We ran PBE on Pd₃Au₃Sn₂ (space group R3̄m) and found that its heat of formation is -0.24 eV/atom.
We ran PET-OMat-S (machine-learned potential) on AuCuAs (space group P4/nmm) and found that its heat of formation is 0.15 eV/atom.